DFT results

PtSnTb in P-62m; DFT-r2SCAN; density of electronic states at ε_F 0.29 per eV per atom
Al4Eu in I4/mmm; DFT-r2SCAN; density of electronic states at ε_F 0.31 per eV per atom
AlB8Hf2Ta in P6/mmm; DFT-r2SCAN; density of electronic states at ε_F 0.17 per eV per atom
Au2Ga2La in I4/mmm; DFT-r2SCAN; density of electronic states at ε_F 0.42 per eV per atom